With DFT (r2SCAN), we obtain for orthorhombic AuCu₆Pd₅ in Cmmm, no. 65 a L* of 82, a CIELAB red-green coordinate a* of 0.00, a CIELAB b* (+ yellow, − blue) of 5 and a CIELAB chroma C* of 5.

Calculations on tetragonal CoCaSi₃ in I4mm, no. 107 with DFT (r2SCAN) yield a L* of 77, a CIELAB red-green coordinate a* of 2, a CIELAB b* (+ yellow, − blue) of 2 and a CIELAB chroma C* of 2.

Calculations on tetragonal InCa₄O₅ in I4/m, no. 87 with DFT (r2SCAN) yield a L* of 38, a CIELAB red-green coordinate a* of 3, a CIELAB b* (+ yellow, − blue) of -6 and a CIELAB chroma C* of 7.

Calculations on hexagonal PdLaAs in P6̄m2, no. 187 with DFT (r2SCAN) yield a L* of 74, a CIELAB red-green coordinate a* of 6, a CIELAB b* (+ yellow, − blue) of 2 and a CIELAB chroma C* of 6.

Calculations on orthorhombic RhSrC₂ in Amm2, no. 38 with DFT (r2SCAN) yield a L* of 74, a CIELAB red-green coordinate a* of -5, a CIELAB b* (+ yellow, − blue) of 6 and a CIELAB chroma C* of 8.

Calculations on cubic ZnIr₂Si in Fm3̄m, no. 225 with DFT (r2SCAN) yield a L* of 73, a CIELAB red-green coordinate a* of 1, a CIELAB b* (+ yellow, − blue) of 3 and a CIELAB chroma C* of 3.

With DFT (r2SCAN), we obtain for tetragonal Pd₄MgSc₅ in P4/mmm, no. 123 a L* of 75, a CIELAB red-green coordinate a* of 2, a CIELAB b* (+ yellow, − blue) of 29 and a CIELAB chroma C* of 29.

Calculations on monoclinic AgHfSc in C2/m, no. 12 with DFT (r2SCAN) yield a L* of 79, a CIELAB red-green coordinate a* of 4, a CIELAB b* (+ yellow, − blue) of 2 and a CIELAB chroma C* of 4.

With r2SCAN+rVV10, we obtain for monoclinic Sn₆PSe₃S₂ in C2/m, no. 12 a L* of 83, a CIELAB red-green coordinate a* of -3, a CIELAB b* (+ yellow, − blue) of -4 and a CIELAB chroma C* of 5.

With DFT (r2SCAN), we obtain for orthorhombic Zn₃Y in Cmcm, no. 63 a L* of 79, a CIELAB red-green coordinate a* of 0.00, a CIELAB b* (+ yellow, − blue) of 1 and a CIELAB chroma C* of 1.

Calculations on tetragonal InMoV₂ in P4/mmm, no. 123 with DFT (r2SCAN) yield a L* of 80, a CIELAB red-green coordinate a* of -1, a CIELAB b* (+ yellow, − blue) of 0.00 and a CIELAB chroma C* of 1.

Calculations on hexagonal Zr₂ScB₆ in P6/mmm, no. 191 with DFT (r2SCAN) yield a L* of 74, a CIELAB red-green coordinate a* of -3, a CIELAB b* (+ yellow, − blue) of 0.00 and a CIELAB chroma C* of 3.